First-principles data

DFT-HSE06 gives a substitutional Pd impurity in diamond cubic Si (Fd-3m, #227) (charge -1, spin 1/2, about C1 symmetry, nucleus: Si with 4 Si at 2.34 to 2.36 Å, 3.85 Å from the atom with the most spin) (remark: not the lowest state that a search found; the ground state is unsure) an integrated spin magnetization in the atom's Voronoi volume of 0.041 electrons, a s contribution to the site's PAW-sphere spin magnetisation of 0.003 electrons, an integrated p spin density inside the atomic PAW sphere of 0.008 electrons and a d-orbital spin population in the atom's PAW sphere of 0.004 electrons. r2SCAN on HSE06 geometries predicts that a defect pair of a missing Si atom and a missing C atom in 4H-SiC (4H polytype, charge 0, spin 1, on the hexagonal site of Si and the quasi-cubic site of C, about Cs symmetry, nucleus: C with 4 Si at 1.88 to 1.90 Å, 2.98 Å from the atom with the most spin) (remark: the ground state is unsure) has an integrated spin magnetization in the atom's Voronoi volume of 0.030 electrons. PBEsol on HSE06 geometries gives B on Si's site next to B on Si's site in β-Si3N4 (P63/m) (charge -1, spin 1/2, about Cs symmetry, nucleus: Si with 4 N at 1.73 to 1.76 Å, 3.28 Å from the atom with the most spin, mean of 4 alike) an integrated spin magnetization in the atom's Voronoi volume of 0.001 electrons. DD-PBE0 on HSE06 geometries predicts that a defect pair of a missing O atom and substitutional N on the O site in monoclinic HfO2 (P2_1/c, #14) (charge 0, spin 1/2, on the O site with 4 Hf at a mean 2.20 Å and the O site with 3 Hf at a mean 2.08 Å, about C1 symmetry, nucleus: Hf with 6 O at 2.06 to 2.25 Å and 1 N at 2.19 Å, 6.16 Å from the atom with the most spin) has an integrated spin magnetization in the atom's Voronoi volume of 0.008 electrons.